{"compound": "amorphous In-Ga-Zn-O (In:Ga:Zn = 2:1:2)", "system": "O atom (bonded to 2 Ga and 2 Zn; 2.91 Å from the defect) at an O vacancy holding two H (charge +2; as one H on metal and a hydroxyl; the missing O was bonded to 3 In and 1 Ga; nearest metals Ga at 1.8 Å, In at 2.3 Å, In at 2.5 Å, In at 2.5 Å and Ga at 3.6 Å)", "method": "LAK on r²SCAN geometries", "remark": "such values missed their lab check; a learned potential made the glass", "¹⁷O C_Q [MHz]": 4.12}
{"compound": "melt-quenched amorphous InGaZnO₄ (quench rate 270 K/ps)", "system": "O atom (bonded to 1 In and 2 Ga; 2.68 Å from the defect) at interstitial H (charge +1; as a hydroxyl; nearest metals Zn at 2.6 Å, In at 2.6 Å, In at 2.7 Å, Ga at 3.4 Å and Ga at 3.4 Å)", "method": "HSE06 on r²SCAN geometries", "remark": "such values missed their lab check; a learned potential made the glass", "¹⁷O C_Q [MHz]": 5.74}